Within r2SCAN, indium gallium aluminum nitride (InGa2Al3N6) in P31m is found to have a volumetric mass density of 5.039 g/cm3, an average distance from each atom to its closest neighbor of 1.921 Å, an a-axis lattice constant of 5.545 Å, a cell length c of 5.188 Å, an avg. distance from Ga to its 4 NNs of 1.930 Å and an avg. distance from In to its 4 NNs of 2.131 Å. Cs2AgBiI6 in Fm-3m was studied in PBEsol, where its volumetric mass density equals 5.245 g/cm3, its average distance from each atom to its closest neighbor equals 3.194 Å, its a-axis lattice constant equals 11.94 Å and its avg. distance from I to its 2 NNs equals 2.985 Å.